Calculated properties

compound	symmetry	case	method	remark	result
Y6FeBi2	P-62m	-	DFT-LDA	-	density of states within about 0.2 eV of the Fermi level 1.070 states/eV per atom; largest spin moment on one atom 0.000 μB
CdBiSeS	R3m	-	mBEEF	-	density of states within about 0.2 eV of the Fermi level 0.537 states/eV per atom
Cr5Te4	I4/m	-	r²SCAN	doubtful	density of states within about 0.2 eV of the Fermi level 0.529 states/eV per atom; spin polarisation near the Fermi level -29.18 %; largest spin moment on one atom 2.408 μB
RuAgCu2	P2/m	-	GGA-PBEsol	-	density of states within about 0.2 eV of the Fermi level 0.457 states/eV per atom; mean Fermi velocity 4.753 10⁵ m/s
CuIrBr6	C2/m	same cell size and shape as CuIrCl6	r²SCAN+D3(BJ)	-	density of states within about 0.2 eV of the Fermi level 0.736 states/eV per atom
Hf4MoWPb2	P4/mmm	biaxial ε_∥ = +2%, (100) plane	WC	-	density of states within about 0.2 eV of the Fermi level 0.524 states/eV per atom
Ru2Al3	I4/mmm	-	DFT-LDA	-	density of states within about 0.2 eV of the Fermi level 0.265 states/eV per atom
HfPd8	I4/mmm	uniaxial [001] strain of +3%, laterally clamped	HSE	-	density of states within about 0.2 eV of the Fermi level 0.628 states/eV per atom; energy relative to the unstrained cell 7.716 meV/atom; uniaxial stress, positive in tension 5.291 GPa